hcp In | PBEsol (remark: doubtful: the k-mesh, or the interpolation on it, may be too coarse) | a-axis lattice constant 3.360 Å | unit-cell parameter c 5.270 Å
VGe (P213) | r2SCAN | a-axis lattice constant 4.842 Å | crystallographic density D$_{x}$ 7.229 g/cm3 | mean nearest-neighbour distance 2.447 Å | average distance from Ge to its 13 nearest neighbors 2.780 Å
Mn$_{3}$Pt$_{2}$ (P4/mmm) | PBEsol (remark: not the ground state; doubtful) | a-axis lattice constant 2.813 Å | unit-cell parameter c 17.20 Å | crystallographic density D$_{x}$ 13.54 g/cm3 | mean nearest-neighbour distance 2.606 Å | minimum distance from Pt to its nearest neighbors 2.649 Å | maximum first-shell Pt–neighbour separation r$_{max}$ 2.813 Å
Si$_{2}$CGe (P6$_{3}$mc), (0001) plane strained biaxially by -0.75% | r2SCAN | a-axis lattice constant 3.433 Å | unit-cell parameter c 11.79 Å | crystallographic density D$_{x}$ 3.885 g/cm3 | mean nearest-neighbour distance 2.035 Å | minimum distance from Si to its nearest neighbors 1.915 Å | maximum first-shell Si–neighbour separation r$_{max}$ 2.054 Å